Calculated properties

formula  symmetry  theory  result
trigonal NaLiCeCl6  P-31c  r²SCAN+rVV10 shifted to the HSE06 gap  zero-frequency electronic refractive index 1.82; electronic contribution to the dielectric constant 3.32; refractive index at 589 nm 1.90; long-wavelength Δn 0.035; birefringence at 589 nm 0.043; constringence 12
cubic RhSbS  P2_13  r²SCAN shifted to the HSE06 gap  zero-frequency electronic refractive index 3.97; electronic contribution to the dielectric constant 15.8; refractive index at 589 nm 5.48; optical absorption edge at 1 μm⁻¹ (direct transitions only) 1.82 eV; calculated absorption onset relative to the band gap 0.32 eV; optical absorption edge at 10 μm⁻¹ (direct transitions only) 1.91 eV
tetragonal K3CdCl5  I4/mcm  r²SCAN+rVV10 shifted to the HSE06 gap  zero-frequency electronic refractive index 1.65; electronic contribution to the dielectric constant 2.72; refractive index at 589 nm 1.67; long-wavelength Δn 0.016; birefringence at 589 nm 0.017; constringence 42
CsK2Cu3P2  R-3m  r²SCAN+rVV10 shifted to the HSE06 gap  zero-frequency electronic refractive index 2.59; electronic contribution to the dielectric constant 6.72; refractive index at 589 nm 3.15; long-wavelength Δn 0.170; birefringence at 589 nm 0.528; optical absorption edge at 1 μm⁻¹ (direct transitions only) 2.01 eV
trigonal Sc4V2O9  P-3c1  r²SCAN+U shifted to the HSE06 gap  zero-frequency electronic refractive index 2.06; electronic contribution to the dielectric constant 4.25; refractive index at 589 nm 2.11; long-wavelength Δn 0.058; birefringence at 589 nm 0.063; constringence 28
orthorhombic CsRb2Cl3  Immm  r²SCAN+rVV10 shifted to the HSE06 gap  zero-frequency electronic refractive index 1.56; electronic contribution to the dielectric constant 2.42; refractive index at 589 nm 1.57; long-wavelength Δn 0.001; birefringence at 589 nm 0.001; constringence 50
tetragonal Rb2MoBr2F4  I4/mmm  r²SCAN+U+rVV10 shifted to the HSE06 gap  zero-frequency electronic refractive index 1.65; electronic contribution to the dielectric constant 2.74; refractive index at 589 nm 1.69; long-wavelength Δn 0.160; birefringence at 589 nm 0.192; optical absorption edge at 1 μm⁻¹ (direct transitions only) 4.05 eV
K2Sc2SnS6  C2/m  r²SCAN+rVV10 shifted to the HSE06 gap  zero-frequency electronic refractive index 2.31; electronic contribution to the dielectric constant 5.32; refractive index at 589 nm 2.49; long-wavelength Δn 0.219; birefringence at 589 nm 0.345; optical absorption edge at 1 μm⁻¹ (direct transitions only) 2.70 eV
NaPaI4  C2/m  r²SCAN+rVV10 shifted to the HSE06 gap  zero-frequency electronic refractive index 2.34; electronic contribution to the dielectric constant 5.47; refractive index at 589 nm 2.48; long-wavelength Δn 0.569; birefringence at 589 nm 0.716; optical absorption edge at 1 μm⁻¹ (direct transitions only) 1.08 eV
triclinic MnInF6  P-1  r²SCAN+U shifted to the HSE06 gap  zero-frequency electronic refractive index 1.54; electronic contribution to the dielectric constant 2.36; refractive index at 589 nm 1.56; long-wavelength Δn 0.071; birefringence at 589 nm 0.076; constringence 31
triclinic CaCrO3  P-1  r²SCAN+U shifted to the HSE06 gap  zero-frequency electronic refractive index 2.59; electronic contribution to the dielectric constant 6.71; refractive index at 589 nm 3.09; long-wavelength Δn 0.498; birefringence at 589 nm 1.100; optical absorption edge at 1 μm⁻¹ (direct transitions only) 2.20 eV
orthorhombic KMoO2F3  Imma  r²SCAN shifted to the HSE06 gap  zero-frequency electronic refractive index 1.69; electronic contribution to the dielectric constant 2.84; refractive index at 589 nm 1.71; long-wavelength Δn 0.249; birefringence at 589 nm 0.273; constringence 35
La3MnGa5O14  P321  r²SCAN+U shifted to the HSE06 gap  zero-frequency electronic refractive index 1.96; electronic contribution to the dielectric constant 3.82; refractive index at 589 nm 2.00; long-wavelength Δn 0.037; birefringence at 589 nm 0.043; constringence 30
C9H12O3S  P21  r²SCAN+rVV10 shifted to the HSE06 gap  zero-frequency electronic refractive index 1.71; electronic contribution to the dielectric constant 2.91; refractive index at 589 nm 1.74; long-wavelength Δn 0.145; birefringence at 589 nm 0.165; constringence 30
orthorhombic PdCr2O6  Pnnm  r²SCAN+U shifted to the HSE06 gap  zero-frequency electronic refractive index 2.91; electronic contribution to the dielectric constant 8.46; refractive index at 589 nm 3.61; long-wavelength Δn 0.079; birefringence at 589 nm 0.593; optical absorption edge at 1 μm⁻¹ (direct transitions only) 2.15 eV
triclinic Ho4Zr3O12  P-1  r²SCAN shifted to the HSE06 gap  zero-frequency electronic refractive index 1.99; electronic contribution to the dielectric constant 3.95; refractive index at 589 nm 2.02; long-wavelength Δn 0.044; birefringence at 589 nm 0.047; constringence 44
monoclinic bismuth disulfide (BiS2)  P2_1  r²SCAN shifted to the HSE06 gap+SOC  zero-frequency electronic refractive index 3.67; electronic contribution to the dielectric constant 13.4; refractive index at 589 nm 4.40; long-wavelength Δn 0.237; birefringence at 589 nm 0.486; optical absorption edge at 1 μm⁻¹ (direct transitions only) 1.17 eV
KMgBi  P4/nmm  r²SCAN+rVV10 shifted to the HSE06 gap  zero-frequency electronic refractive index 2.97; electronic contribution to the dielectric constant 8.84; refractive index at 589 nm 3.59; long-wavelength Δn 0.122; birefringence at 589 nm 0.131; optical absorption edge at 1 μm⁻¹ (direct transitions only) 1.13 eV
monoclinic SrBO2(OH)  P2_1/c  r²SCAN shifted to the HSE06 gap  zero-frequency electronic refractive index 1.61; electronic contribution to the dielectric constant 2.58; refractive index at 589 nm 1.62; long-wavelength Δn 0.077; birefringence at 589 nm 0.079; constringence 70
tetragonal ordered Mg0.25Hg0.25Cd0.5Se  I-42m  r²SCAN+rVV10 shifted to the HSE06 gap  zero-frequency electronic refractive index 2.50; electronic contribution to the dielectric constant 6.25; refractive index at 589 nm 2.75; long-wavelength Δn 0.008; birefringence at 589 nm 0.011; optical absorption edge at 1 μm⁻¹ (direct transitions only) 1.63 eV
monoclinic SrNb(PO4)2  C2/m  r²SCAN shifted to the HSE06 gap  zero-frequency electronic refractive index 1.74; electronic contribution to the dielectric constant 3.02; refractive index at 589 nm 1.78; long-wavelength Δn 0.061; birefringence at 589 nm 0.076; optical absorption edge at 1 μm⁻¹ (direct transitions only) 2.44 eV
rhombohedral MnZrCl6  R-3  r²SCAN+U+rVV10 shifted to the HSE06 gap  zero-frequency electronic refractive index 1.98; electronic contribution to the dielectric constant 3.93; refractive index at 589 nm 2.05; long-wavelength Δn 0.017; birefringence at 589 nm 0.023; constringence 20
monoclinic ordered In0.5Al0.5F2  C2/m  r²SCAN+rVV10 shifted to the HSE06 gap  zero-frequency electronic refractive index 1.83; electronic contribution to the dielectric constant 3.35; refractive index at 589 nm 1.98; long-wavelength Δn 0.435; birefringence at 589 nm 0.716; optical absorption edge at 1 μm⁻¹ (direct transitions only) 2.82 eV
CrOF3  P41  r²SCAN+U shifted to the HSE06 gap  zero-frequency electronic refractive index 1.83; electronic contribution to the dielectric constant 3.33; refractive index at 589 nm 1.87; long-wavelength Δn 0.020; birefringence at 589 nm 0.020; constringence 26
monoclinic Sr2Zn(BO3)2  C2/m  r²SCAN shifted to the HSE06 gap  zero-frequency electronic refractive index 1.75; electronic contribution to the dielectric constant 3.06; refractive index at 589 nm 1.77; long-wavelength Δn 0.062; birefringence at 589 nm 0.064; constringence 65
K2CaH4  I4/mmm  r²SCAN shifted to the HSE06 gap  zero-frequency electronic refractive index 1.62; electronic contribution to the dielectric constant 2.62; refractive index at 589 nm 1.66; long-wavelength Δn 0.012; birefringence at 589 nm 0.016; constringence 20
garnet-type Na3Sc2V3O12  -  r²SCAN shifted to the HSE06 gap  zero-frequency electronic refractive index 1.98; electronic contribution to the dielectric constant 3.94; refractive index at 589 nm 2.04; constringence 25; optical absorption edge at 1 μm⁻¹ (direct transitions only) 4.96 eV; calculated absorption onset relative to the band gap 0.15 eV
monoclinic Ba3IrO6  C2/m  r²SCAN shifted to the HSE06 gap  zero-frequency electronic refractive index 2.27; electronic contribution to the dielectric constant 5.14; refractive index at 589 nm 2.57; long-wavelength Δn 0.070; birefringence at 589 nm 0.188; optical absorption edge at 1 μm⁻¹ (direct transitions only) 2.33 eV
monoclinic MnFeBr4  C2/m  r²SCAN+U+rVV10 shifted to the HSE06 gap  zero-frequency electronic refractive index 1.97; electronic contribution to the dielectric constant 3.88; refractive index at 589 nm 2.02; long-wavelength Δn 0.065; birefringence at 589 nm 0.074; constringence 27
monoclinic C16H8Ag2F6N2O4  C2/c  r²SCAN+rVV10 shifted to the HSE06 gap  zero-frequency electronic refractive index 1.85; electronic contribution to the dielectric constant 3.43; refractive index at 589 nm 1.99; long-wavelength Δn 0.298; birefringence at 589 nm 0.457; optical absorption edge at 1 μm⁻¹ (direct transitions only) 2.40 eV
triclinic C19H12O2S  P-1  r²SCAN+rVV10 shifted to the HSE06 gap  zero-frequency electronic refractive index 2.09; electronic contribution to the dielectric constant 4.38; refractive index at 589 nm 2.54; long-wavelength Δn 0.961; birefringence at 589 nm 1.960; optical absorption edge at 1 μm⁻¹ (direct transitions only) 1.99 eV
monoclinic strontium pentafluoroaluminate (SrAlF5)  P2_1/c  r²SCAN shifted to the HSE06 gap  zero-frequency electronic refractive index 1.42; electronic contribution to the dielectric constant 2.03; refractive index at 589 nm 1.43; long-wavelength Δn 0.012; birefringence at 589 nm 0.012; constringence 130